Relaxed structures from a DFT study of these cases:
- H2 adsorbed on amorphous InGaZnO4 with 6.9 OH per nm², carrying the product of O-H* + MoOCl4 → O-MoOCl3* + HCl
- the reaction MoOCl3* + H2 → MoHOCl2* + HCl on amorphous InGaZnO4 with 6.9 OH per nm², carrying the product of O-H* + MoOCl4 → O-MoOCl3* + HCl
- the reaction MoOCl3* + H2 → MoHCl3(OH)* on amorphous InGaZnO4 with 6.9 OH per nm², carrying the product of O-H* + MoOCl4 → O-MoOCl3* + HCl

They can include metastable forms and reference structures, such as a clean host or a free molecule. Learned potentials proposed many of the starting structures, and made any amorphous part.

A slab (Cl3Ga12H13In12MoO56Zn12), relaxed in r2SCAN+rVV10 with the first 49 atoms held:
109
Lattice="10.829 0 0 0.3179 10.7511 0 0 0 30" pbc="T T F"
H 6.159 1.302 6.038
H 9.985 6.903 6
O 6.706 1.677 6.732
H 1.832 8.44 6.737
O 10.091 6.826 6.95
O 8.869 9.609 7.05
H 6.772 5.286 7.134
O 2.514 8.652 7.381
H 3.297 10.146 7.561
Zn 3.718 7.122 7.902
Zn 6.086 3.032 8.03
O 6.423 4.947 7.963
O 2.602 5.679 8.016
In 7.699 0.347 8.124
Zn 0.766 6.135 8.088
Ga 9.494 8.29 8.071
O 3.889 10.652 8.162
O 5.386 7.718 8.442
O 4.49 2.702 9.114
O 0.26 7.921 9.051
O 1.716 3.176 9.243
Zn 1.709 9.127 9.236
Ga 4.83 9.323 9.173
O 7.259 2.043 9.269
In 2.622 1.391 9.402
H 9.552 5.045 9.396
O 10.501 5.273 9.447
O 6.346 10.306 9.376
O 8.416 7.617 9.45
In 3.377 4.463 9.578
In 6.728 6.307 9.645
O 9.246 10.39 9.787
O 0.994 0.127 9.881
O 3.436 8.629 10.243
In 5.63 1.426 10.6
O 8.091 4.945 10.619
O 4.987 5.459 10.582
Ga 10.219 0.599 10.681
O 9.913 2.412 10.734
Zn 8.079 2.972 10.749
In 10.23 7.106 10.838
In 7.68 9.352 10.783
In 0.573 3.853 10.89
O 3.678 0.93 11.12
O 2.184 5.177 11.183
Zn 4.382 7.155 11.381
O 6.287 7.766 11.385
O 6.467 2.805 11.964
Zn 2.419 8.978 11.968
O 0.579 8.477 11.929
O 6.587 0.099 11.952
O 1.558 2.354 12.248
O 10.387 5.509 12.2
Zn 5.676 4.593 12.303
O 8.796 8.32 12.343
O 10.035 0.319 12.537
Ga 8.656 4.963 12.455
Ga 2.943 1.219 12.833
O 3.299 7.348 12.894
Ga 10.242 9.305 13.098
O 8.855 3.282 13.219
O 7.136 5.716 13.177
Ga 7.169 7.568 13.172
In 2.302 5.445 13.254
O 2.939 10.185 13.328
In 10.731 2.178 13.484
In 6.562 1.334 13.553
O 4.227 4.598 13.654
O 4.428 1.652 13.893
Zn 4.108 8.66 14.088
O 5.957 8.684 14.121
O 0.954 4.133 14.488
O 1.258 6.707 14.678
O 7.561 0.061 14.841
O 1.526 1.327 14.83
Ga 4.687 3.247 14.786
O 8.193 7.804 14.915
O 10.723 9.6 14.895
O 6.552 2.982 14.995
Zn 1.858 10.214 15.047
Ga 8.367 3.382 15.083
H 1.891 7.311 15.132
O 9.752 2.149 15.375
O 9.131 5.024 15.397
Ga 7.133 9.258 15.427
Zn 9.279 0.322 15.648
Ga 0.167 5.49 15.621
O 2.885 8.612 15.617
In 1.37 2.808 16.166
Ga 8.464 6.55 16.213
O 3.557 3.212 16.296
Zn 10.917 8.509 16.521
H 3.178 8.681 16.532
O 10.214 6.848 16.786
H 3.73 3.915 16.933
O 1.038 4.642 17.124
O 7.015 9.436 17.226
O 8.244 3.1 17.384
O 7.091 6.518 17.376
O 8.82 0.399 17.606
H 6.903 8.566 17.642
Cl 1.244 9.91 17.75
H 8.309 10.63 17.76
O 0.082 2.079 17.877
H 0.529 4.677 17.95
H 7.263 5.942 18.128
Mo 9.251 2.167 18.4
Cl 9.783 4.042 19.752
Cl 8.268 1.283 20.283
